DFT results

compound & space group & method & remark & CBM effective mass [m0] \\
\hline
aluminum niobate (AlNbO$_4$) & C2/c, #15 & vdW-DF-cx & doubtful & 3.85 \\
HITeZr & R3m, #160 & r²SCAN & - & 0.66 \\
AlAuS$_2$ & C2/c, #15 & mTASK & - & 0.34 \\
CaO$_6$Sr$_5$ & C2/m, #12 & DFT-LDA & doubtful & 0.51 \\